First-principles data

[HSE06] Na3AcOs2Si2O12 [Pn-3]: formation energy from the elements = -1.96 eV atom⁻¹
[r2SCAN+rVV10] AgCu2SbO4 [P2/c]: formation energy from the elements = -0.88 eV atom⁻¹
[r2SCAN+rVV10] InSbO3 [P21]: formation energy from the elements = -1.68 eV atom⁻¹
[r²SCAN] La2HfO4 [R3m]: formation energy from the elements = -3.41 eV atom⁻¹
[r2SCAN+rVV10] RuWO6 [P-1]: formation energy from the elements = -1.53 eV atom⁻¹
[r2SCAN+rVV10] GeC [C2/m]: formation energy from the elements = 0.08 eV atom⁻¹
[r²SCAN] Ge2TeO6 [P-31m]: formation energy from the elements = -1.46 eV atom⁻¹
[r²SCAN] SrZnTe2 [P212121]: formation energy from the elements = -1.15 eV atom⁻¹
[r2SCAN+rVV10] Y2PtP2S [Immm], spin-restricted: formation energy from the elements = -1.42 eV atom⁻¹
[r2SCANh] YNiO3 [P21/c]: formation energy from the elements = -2.58 eV atom⁻¹
[r2SCAN+rVV10] Sn2SiO4 [P2/c]: formation energy from the elements = -2.08 eV atom⁻¹
[HSE06] orthorhombic YFeO3 [Pnma]: formation energy from the elements = -2.76 eV atom⁻¹
[r²SCAN] MnCo2Al3 [P-3m1]: formation energy from the elements = -0.40 eV atom⁻¹
[r2SCAN+rVV10] KLiNb2O4 [P-3m1]: formation energy from the elements = -2.53 eV atom⁻¹
[r²SCAN] Ba3SrCa4Si4 [Pm]: formation energy from the elements = -0.53 eV atom⁻¹
[r²SCAN] LiZnAs [P4/nmm]: formation energy from the elements = -0.55 eV atom⁻¹
[r²SCAN] Ti2GeWN6 [P21/c]: formation energy from the elements = -0.97 eV atom⁻¹
[r²SCAN] Cu2ZrGeO6 [P2/c]: formation energy from the elements = -1.94 eV atom⁻¹
[r²SCAN] Sc4BN5 [Cmcm]: formation energy from the elements = -1.77 eV atom⁻¹
[r2SCAN+rVV10] CrIr2O7 [P21]: formation energy from the elements = -1.16 eV atom⁻¹
[r2SCAN+rVV10] YAu3S3 [Fddd]: formation energy from the elements = -0.80 eV atom⁻¹
[r²SCAN] Sr2Sc2O5 [Imma]: formation energy from the elements = -3.41 eV atom⁻¹
[r²SCAN] Ni6Ir [I4/mmm]: formation energy from the elements = 0.05 eV atom⁻¹
[r2SCAN+rVV10] Ag2ZnCoS3 [Ima2]: formation energy from the elements = -0.42 eV atom⁻¹